DFT results

| formula | symmetry | case | functional | remark | result |
|---|---|---|---|---|---|
| monoclinic AlHfZr4N6 | C2/m | - | r2SCAN meta-GGA | - | volume per atom 13 Å^3/atom |
| hexagonal Co3Hf2Ge | P63/mmc | - | GGA-PBEsol | - | wavenumber of the lowest-lying optical phonon at the Brillouin zone centre (negative if imaginary) 55.30 cm-1 |
| tetragonal SiO2 (silicon dioxide) | I41/amd | - | GGA-PBEsol | - | ΔE relative to Pa-3 -283.8 meV per atom |
| CsKTi2O12I2 | C2 | - | HSE06 hybrid DFT | - | calculated energy band gap 3.8 eV |
| trigonal Sn4AgAuPd2 | P-3m1 | +1% uniaxial strain along [0001] | GGA-PBEsol | - | volume per atom 21 Å^3/atom |
| monoclinic V2BaO5 | C2/m | - | r2SCAN meta-GGA | - | volume per atom 12 Å^3/atom |
| TaGeW2Si2 | Amm2 | - | TM | doubtful: it includes the strain energy of another functional's geometry | formation energy from the elements 0.0 eV atom⁻¹ |
| tetragonal Cu2Sb2O2SSe | P4mm | - | DFT-LDA | - | calculated energy band gap 0.2 eV |
| monoclinic C2H4Sb4 | Cc | at 4.5 GPa | r²SCAN+D3(BJ) | - | calculated energy band gap 0.0 eV |
| monoclinic AgAlMo8Nb4Ti2 | C2/m | - | r2SCAN meta-GGA | - | shortest Al–neighbor distance in the first coordination shell 2.749 Å; maximum distance from Al to its first-shell neighbors 2.773 Å |
| Sr4Hf3O10 | I4/mmm | -0.5% biaxial strain in the (110) plane | r2SCAN meta-GGA | - | directional harmonic mean hole mass ⟨1/mh*⟩⁻¹ 1.369 m0; strain energy 0.752 meV per atom; average of the two in-plane principal stresses (tension taken as positive) -1.513 GPa |
| monoclinic N (elemental nitrogen) | C2/m | - | PBEsol+D3(BJ) | doubtful | directional harmonic mean hole mass ⟨1/mh*⟩⁻¹ 4.832 m0 |